Computed values

| Formula | Space group | Method | Remark | Energy of mixing from BaSnO3 and BaSnS3 in the Pm-3m structure [meV/atom] |
|---|---|---|---|---|
| Ba2Sn2S5O | I4/mmm | AM05 | doubtful: the cell and its end members may not have kept one structure | 35.37 |